Computed values

Crystal  Symmetry  Case  Theory  Remark  Result
triclinic Tl2Cd3Sb3  P-1  P on the Sb site (PSb) (next to 3 Cd and 1 Sb), 1 in 12  SCAN+rVV10  doubtful: it includes the strain energy of another functional's geometry  substitution energy 0.14 eV
Y2AsSb  P63/mmc  (11-20) surface, 4.2 Å film  r²SCAN  -  surface energy σ 0.92 J m⁻²
tetragonal TiZrAs  I4/mmm  -  PBEsol  -  atomic volume 17.2 Å3/atom
Ga4AlP4As  I-4m2  -  HSE12  -  calculated minimum direct band gap 2.374 eV; orientationally averaged effective hole mass (harmonic average) 0.244 m_e
tetragonal PdSc2Mg2  I4/mmm  (110) slab, 6.9 Å film  r²SCAN  doubtful  density of electronic states g(E) within roughly 0.2 eV on either side of the Fermi level 0.807 states/eV per atom
alpha-Zn3P2  P42/nmc  Bi substituting for Zn (site 3 of 3), 1 in 24  PET-MAD-S 1.6 (machine-learned potential)  -  substitution energy 2.23 eV
tetragonal germanium diselenide (GeSe2)  I-42d  Pd on the Ge site (PdGe), 1 in 16  r2SCAN+rVV10  -  total magnetic moment per cell 2 Bohr magnetons; largest local spin magnetic moment μ_spin 0.471 Bohr magnetons
rhombohedral CuCoMo3Nb3  R3  Ru on the Cu site (RuCu), 1 in 4  r²SCAN  -  lattice parameter a 7.049 angstrom; cell length c 8.661 angstrom; ⟨dNN⟩ (dopant site, 12-fold coordination) 2.808 angstrom; volume change per atom 0.538 %
orthorhombic GaAu2Sr5  Fmmm  Cd on the Ga site (CdGa), 1 in 4  r²SCAN  -  density of electronic states g(E) within roughly 0.4 eV on either side of the Fermi level 0.728 states/eV per atom
cubic niobium-tin  -  Sb on the Sn site (SbSn), 1 in 8  HSE06  -  density of electronic states g(E) within roughly 0.4 eV on either side of the Fermi level 0.931 states/eV per atom
rhombohedral AlPd6Ba2Sb  R-3m  -  r2SCAN+SOC  doubtful: it includes the strain energy of another functional's geometry  heat of formation -0.68 eV per atom
trigonal Ni2RhTe6  P-31m  (10-10) slab, 17.5 Å film  HSE06  doubtful: it includes the strain energy of another functional's geometry  surface energy σ 0.67 J m⁻²
monoclinic ordered Cd0.8Hg0.2S0.8Te0.2  Cm  -  LDA  -  calculated energy gap between occupied and unoccupied states 0.018 eV
rhombohedral TaFeMg2O6  R3  Cl on the O site (ClO) (site 1 of 2), 4.17% Cl  PBEsol  not the ground state  total magnetic moment per cell 19 Bohr magnetons; largest local spin magnetic moment μ_spin 3.736 Bohr magnetons
orthorhombic TaO2I  Cmcm  sheet, 2 layers  r2SCAN+D3(BJ)  -  orientationally averaged effective hole mass (harmonic average) 0.619 m_e
hexagonal BeNaP  P-6m2  (11-20) slab, 3.7 Å film  HSE12s  -  valence band maximum below the vacuum level 3.58 eV
monoclinic Sn2Pb3S2Te3  Cm  (010) slab, 6.5 Å film  HSE06  -  CBM depth below vacuum 3.85 eV
tetragonal ordered Ge0.5Si0.5O2  P-421m  (001) slab, 11.2 Å film  LDA  -  valence band maximum below the vacuum level 6.67 eV
hexagonal Al3AuY3Si2  P-62m  (10-10) slab, 17.9 Å film  PBEsol  -  vacuum work function 2.90 eV
orthorhombic H2HgNCl  Pmma  -  HSE06+D3(BJ)  -  calculated largest Eg near the Fermi energy 3.699 eV; calculated energy gap between occupied and unoccupied states 3.699 eV
cubic VHf3C4  Pm-3m  Ta on the Hf site (Ta_Hf), 1 in 12  r²SCAN  -  density of electronic states g(E) within roughly 0.4 eV on either side of the Fermi level 0.310 states/eV per atom
rhombohedral CuRh2Sr3  R-3c  neutral Sr vacancy (VSr), 24-atom cell, from the pure elements  MACE-MPA-0 (machine-learned potential)  doubtful  ΔEf 2.45 eV
TaNi  P4/mmm  neutral C interstitial, 32-atom cell, Ni-rich  r²SCAN  -  ΔEf 0.16 eV
monoclinic americium(II) iodide (AmI2)  P21/c  (001) slab, 15.2 Å film  HISS  -  total magnetic moment per atom 2.33 μB per atom
MnFeB3  Cmcm  (001) surface, 5.9 Å film  r2SCAN+rVV10  doubtful: it includes the strain energy of another functional's geometry  surface energy σ 2.92 J m⁻²
cubic ZnCu2Zr  Fm-3m  neutral Zr vacancy (VZr), 32-atom cell, from the pure elements  PBEsol  -  ΔEf 1.91 eV
monoclinic GaAl2Ag4  Pm  -  BEEF-vdW  doubtful: it includes the strain energy of another functional's geometry  E_mix (ref. Ag4Al3 and Ag4Ga3, both R3m) 5.751 meV/atom
hexagonal AlB2N3  P63mc  In on the Al site (InAl), 12.5% In  PBEsol  -  calculated largest Eg near the Fermi energy 3.114 eV; calculated energy gap between occupied and unoccupied states 3.114 eV
monoclinic CdI3  C2  neutral I vacancy (VI) (site 1 of 4), 32-atom cell, Cd-rich  r2SCAN+rVV10  doubtful: it includes the strain energy of another functional's geometry  ΔEf 1.42 eV
CdSn3Te4  P4/mmm  Sb substituting for Sn (site 1 of 2), 1 in 12  r2SCAN+SOC  doubtful: it includes the strain energy of another functional's geometry  substitution energy 0.74 eV
trigonal lanthanum lutetium oxide (LaLuO3)  P3m1  (11-20) slab, 7.5 Å film  HSE06@PBE  -  CBM depth below vacuum 1.14 eV
triclinic NiNa4TeO6  P-1  neutral Ni vacancy (VNi), 48-atom cell  r2SCANh  -  calculated largest Eg near the Fermi energy 1.099 eV; calculated energy gap between occupied and unoccupied states 0.800 eV; total magnetic moment per cell 4 Bohr magnetons; largest local spin magnetic moment μ_spin 1.672 Bohr magnetons